Simulation summary

When Y₂Ni₂Ge₃ (Cmcm) is calculated with DFT (r2SCAN), the optical reflectivity R at 450 nm is 45 %, the optical reflectivity R at 550 nm is 50 %, the optical reflectivity R at 633 nm is 49 % and the optical reflectivity R at 650 nm is 49 %. When Sr₂Au₆Al₃ (R3̄c) is calculated with DFT (r2SCAN), the optical reflectivity R at 450 nm is 52 %, the optical reflectivity R at 550 nm is 60 %, the optical reflectivity R at 633 nm is 62 % and the optical reflectivity R at 650 nm is 63 %. When AgAuSn4 (I-4m2) is calculated with DFT (r2SCAN), the optical reflectivity R at 450 nm is 84 %, the optical reflectivity R at 550 nm is 85 %, the optical reflectivity R at 633 nm is 85 % and the optical reflectivity R at 650 nm is 85 %. We ran DFT (r2SCAN) on Sc₃Ni₃In (Cmcm) and found that its optical reflectivity R at 450 nm is 51 %, its optical reflectivity R at 550 nm is 52 %, its optical reflectivity R at 633 nm is 53 % and its optical reflectivity R at 650 nm is 53 %. We ran DFT (r2SCAN) on La2ScMg (P4/mmm) and found that its optical reflectivity R at 450 nm is 58 %, its optical reflectivity R at 550 nm is 59 %, its optical reflectivity R at 633 nm is 65 % and its optical reflectivity R at 650 nm is 66 %. When Co₂Ni₂Pt (C2/m) is calculated with DFT (r2SCAN), the optical reflectivity R at 450 nm is 65 %, the optical reflectivity R at 550 nm is 66 %, the optical reflectivity R at 633 nm is 67 % and the optical reflectivity R at 650 nm is 66 %. We ran DFT (r2SCAN) on Tl₂RhF₈ (C2/m) and found that its optical reflectivity R at 450 nm is 11 %, its optical reflectivity R at 550 nm is 15 %, its optical reflectivity R at 633 nm is 15 % and its optical reflectivity R at 650 nm is 15 %. When Ca₃GaSi₃ (Imm2) is calculated with DFT (r2SCAN), the optical reflectivity R at 450 nm is 43 %, the optical reflectivity R at 550 nm is 36 %, the optical reflectivity R at 633 nm is 30 % and the optical reflectivity R at 650 nm is 29 %. We ran DFT (r2SCAN) on Pd₈AgGa₂ (C2/m) and found that its optical reflectivity R at 450 nm is 54 %, its optical reflectivity R at 550 nm is 58 %, its optical reflectivity R at 633 nm is 61 % and its optical reflectivity R at 650 nm is 61 %. We ran DFT (r2SCAN) on ZrAu₆In (Pmm2) and found that its optical reflectivity R at 450 nm is 55 %, its optical reflectivity R at 550 nm is 55 %, its optical reflectivity R at 633 nm is 58 % and its optical reflectivity R at 650 nm is 58 %. When Zr₆RuSe₂ (P6̄2m) is calculated with DFT (r2SCAN), the optical reflectivity R at 450 nm is 55 %, the optical reflectivity R at 550 nm is 57 %, the optical reflectivity R at 633 nm is 61 % and the optical reflectivity R at 650 nm is 61 %. We ran DFT (r2SCAN) on Ti₅NbSn₂ (I4/mmm) and found that its optical reflectivity R at 450 nm is 50 %, its optical reflectivity R at 550 nm is 52 %, its optical reflectivity R at 633 nm is 56 % and its optical reflectivity R at 650 nm is 57 %.